First-principles data

crystal, symmetry, case, theory, remark, result
Ru5Ir, R32, -, AM05, doubtful: it includes the strain energy of another functional's geometry, E_form -0.03 eV per atom
TiZr2TaSe8, C2/m, -, PBE+D3(BJ), "doubtful: the average over energy may be far from the value at the Fermi level itself, and can even change the other way", DOS within ~0.4 eV of EF 0.354 states/eV per atom
Ta4O5S5, P-1, -, SevenNet-0 (machine-learned potential), -, softest optical mode frequency at q = 0 (negative if unstable) -109.6 cm-1
ordered Ta0.4Nb0.6C, R-3m, at the lattice parameters of Ta2Nb3N5, LDA, -, DOS within ~0.2 eV of EF 0.356 states/eV per atom
PdZr3Ni2Si3, P3m1, -, PBE, -, DOS within ~0.2 eV of EF 0.568 states/eV per atom
niobium ditelluride (NbTe2), -, sheet, LDA, -, average nearest-neighbour interatomic distance 2.766 angstrom; out-of-plane distance between the outermost atoms 3.711 angstrom; lattice parameter a 3.553 angstrom; mean distance between the niobium site and the 6 closest atoms 2.766 angstrom
D023 hafnium trialuminide, -, +2% biaxial strain parallel to (110), PBEsol, -, DOS within ~0.2 eV of EF 0.280 states/eV per atom; strain energy 10.87 meV atom⁻¹; average in-plane stress (σxx + σyy)/2 (tensile > 0) 4.990 GPa
Mg3CdZn4O8, Pm, +1% uniaxial deformation along [001], r2SCANh, -, calculated band gap 2.21 eV
Ti2Si3C5, R3m, +1.2% biaxial strain parallel to (0001), PET-OMat-S (machine-learned potential), -, mean atomic volume 11.8 Å3/atom
YLuSi2O7, C2, -, MACE-MPA-0 (machine-learned potential), -, GH 63.67 GPa; E_VRH 166.1 GPa; Poisson's ratio (Voigt–Reuss–Hill average) 0.305; longitudinal wave speed cL in a polycrystal 6.737 km s⁻¹; shear sound speed (polycrystalline) 3.571 km s⁻¹; Debye temperature from elastic constants 504.5 K
La5Fe4Ni2Zn11, Cmmm, -, PBE, -, net magnetic moment μ 0.29 μ_B/atom
ordered Sn0.5Ge0.5, R-3m, -, PBEsol, -, N(EF) 0.177 states/eV per atom